Simulation summary

According to rev-vdW-DF2, CuBr₂ (C2/m, #12) has a magnetization M of 0.00 μB per atom.
At the hybrid DFT (HSE06) level, K₃SbSe₄ (R3c, #161) shows a theoretical lowest direct bandgap of 2.45 eV.
At the DFT-PBE level, Sr2CoO3Br (P4/nmm) shows a magnetization M of 0.00 μB per atom.
According to r2SCAN+U fit to orders, Monte Carlo, CrPdKF₆ (Imma, #74) has a Curie temperature from energy mapping of 63 K.